formula  system  functional  remark  C 1s core ionization energy (relative to the vacuum level of the surface with no adsorbate, calibrated using one experimental peak) [eV]
surface-fluorinated monoclinic HfO2(001) bearing 7.6 bridging fluorine atoms per square nanometer  C atom (bonded to 3 H and Si; one of 3 alike) of intact adsorbed SiMe3(NMe2), coverage 0.95 per nm²  HSE06 ΔSCF on r2SCAN+rVV10 geometries  its lab check passed, but had no case like this; one of several forms of this termination; the surface is metastable, as it has a lower form  289.69